DFT results

| Compound | Case | Functional | log10 k_fwd (s⁻¹) at 200 °C | log10 k_fwd (s⁻¹) at 300 °C | log10 k_fwd (s⁻¹) at 400 °C | log10 of the backward rate constant in site⁻¹ s⁻¹ at 300 °C and unit coverages |
|---|---|---|---|---|---|---|
| reaction Al(acac)(CH3)* → Al(CH3)* + acac* on Rh(111) | acac: acetylacetonate | harmonic transition-state theory on RPBE//rev-vdW-DF2 | 1.1 | 3.3 | 4.9 | 9.8 |